Simulation summary

| compound | symmetry | case | theory | remark | enthalpy of formation [eV/atom] | experiment |
|---|---|---|---|---|---|---|
| rhombohedral Zr3Si3N8 | R-3m | - | r2SCAN | doubtful: it includes the strain energy of another functional's geometry | -1.12 | - |
| BiSbSeTe2 | C2/m | sheet, 1 layer | PET-OMAD-S+D3(BJ) (machine-learned potential) | - | -0.11 | - |
| rhombohedral Ca2NBr | R-3m | - | PBE+D4 | doubtful: it includes the strain energy of another functional's geometry | -1.61 | - |
| monoclinic Ta3Zr2NbSn2 | Pm | - | PBE | - | -0.06 | - |
| Be4CuZn | F-43m | - | SCAN | doubtful: it includes the strain energy of another functional's geometry | -0.13 | - |
| monoclinic Mg4Zn3HgSe2Te6 | Cm | - | MACE-MPA-0 (machine-learned potential) | - | -0.70 | - |
| ZrTaWMoAl12 | Pmm2 | - | LAK | doubtful: it includes the strain energy of another functional's geometry | -0.34 | - |
| monoclinic HfTiSe4 | C2/m | - | PET-OMat-S (machine-learned potential) | doubtful: it includes the strain energy of another functional's geometry | -1.20 | - |
| α-PbO2-type SnO2 | Pbcn | - | PBE | doubtful: it includes the strain energy of another functional's geometry | -1.45 | SnO2 (tetragonal, P42/mnm): formation enthalpy = -580.7 kJ/mol (298 K) |
| GaAlP2 | R3m | - | PBE | doubtful: it includes the strain energy of another functional's geometry | -0.55 | - |
| monoclinic PtNiGeSi | P21/m | - | PBE | - | -0.48 | - |
| tetragonal Al5P2As3 | I-4m2 | - | PET-MAD-S 1.6 (machine-learned potential) | - | -0.66 | - |
| rhombohedral Pb4SnSe4Te | R3m | - | vdW-DF2 | doubtful: it includes the strain energy of another functional's geometry | -0.48 | - |
| monoclinic TaSnSe4 | P2/m | - | r2SCAN | doubtful: it includes the strain energy of another functional's geometry | -0.63 | - |
| hexagonal TaNbN2 | P-6m2 | - | PBEsol | - | -1.37 | - |
| monoclinic Sn4GeCSi10 | Cm | - | SevenNet-0 (machine-learned potential) | - | 0.22 | - |
| orthorhombic Zr2SO3 | Pmn21 | - | r²SCAN+D3(BJ)-ATM | - | -3.08 | - |
| tetragonal Cd6SnSb | P4/mmm | - | PBE | - | 0.07 | - |
| tetragonal WMoSi4 | P4/mmm | - | PET-OMat-S (machine-learned potential) | - | -0.41 | - |
| rhombohedral SnZnTe2 | R3m | ultrathin sheet, 1 monolayer | LDA | doubtful: it includes the strain energy of another functional's geometry | -0.02 | - |
| monoclinic MoTeSe | C2/m | - | PET-MAD-S 1.6+D3(BJ) (machine-learned potential) | - | -0.52 | - |
| orthorhombic GaAlAs2 | Pmn21 | - | PBE | - | -0.40 | - |
| monoclinic TeCrO6 | Pm | ultrathin sheet, 1 monolayer | PBE | doubtful: it includes the strain energy of another functional's geometry | -0.80 | - |
| orthorhombic BaSrHf2O6 | Imm2 | - | MACE-MPA-0 (machine-learned potential) | - | -3.53 | - |
| monoclinic SnPt3S4Se4 | P2/m | - | LDA | doubtful: it includes the strain energy of another functional's geometry | -0.38 | - |
| orthorhombic TaNb3Ru4 | Cmmm | - | PBEsol | - | -0.27 | - |
| monoclinic Ta3VSe8 | C2/m | ultrathin sheet, 1 monolayer | LDA | doubtful: it includes the strain energy of another functional's geometry | -0.70 | - |
| rhombohedral InGaTe2 | R-3m | - | BLYP | doubtful: it includes the strain energy of another functional's geometry | -0.15 | - |
| CaAl2Si2 | P-3m1 | - | LDA | doubtful: it includes the strain energy of another functional's geometry | -0.35 | - |
| orthorhombic GeSi3 | Pmn21 | - | PBE | doubtful: it includes the strain energy of another functional's geometry | 0.02 | - |
| monoclinic W3MoSe4S4 | Pm | - | r²SCAN+rVV10 | doubtful: it includes the strain energy of another functional's geometry | -0.81 | - |
| orthorhombic Ti3MoAl8 | Imm2 | - | PET-OMat-S (machine-learned potential) | - | -0.37 | - |